HSE06 predicts that the (02-21) facet of Ba3 Ir1 O6 Sr1 in R-3c (terminated by O (out of BaSrO2) over Ba, Ir, Ba, O, O, BaSrO2 and O, from the bulk band edges) has an ionization potential of 3.00 eV.
HSE06 gives the (11-1) facet of ordered Ga0.75Al0.25N in Cm (terminated by Ga2N2 over GaAlN2, from the bulk band edges) an ionization potential of 6.43 eV.
HSE06 predicts that the (110) facet of ordered In0.875Ga0.125P in F-43m (terminated by P over In4P2, from the bulk band edges) has an ionization potential of 5.56 eV.
HSE06 predicts that the (001) surface of Ba3BPS7 in Pnma (ending in 2 S over P, from the bulk band edges) has an ionization potential of 6.23 eV.